Formula, System, Functional, Remark, Bader charge on the kicked Si atom before the kick [e], pre-recoil average Bader net charge of the silicon atoms bonded to it [e]
Si(110):H (1 H per top Si) + 1.6 HCl/nm², "recoil ejection of SiHCl2 from the surface, whole SiHCl₂ group kicked along the outward surface normal, 1 Si–Si bond to the surface, group's Si atom 1.09 Å below the topmost atom, 1.25 nm² cell, 0 K", DFT-r2SCAN, Bader's method divides the host's own bonds unreliably, 1.86, -0.01